Computed values

LAK on r²SCAN geometries run on amorphous InGaZnO4 with a low mass density of 4.75 g cm⁻³, O atom (bonded to 1 In and 2 Zn; 3.89 Å from the defect) at an O vacancy (charge +2; the missing O was bonded to 1 In, 1 Ga and 1 Zn; nearest metals Zn at 2.0 Å, In at 2.3 Å, Ga at 2.9 Å, Zn at 3.2 Å and Ga at 3.3 Å) (remark: such values missed their lab check; a learned potential made the glass; the sign means little, as η is near 1) finished: ¹⁷O NMR quadrupolar coupling parameter C_Q = 2.65 MHz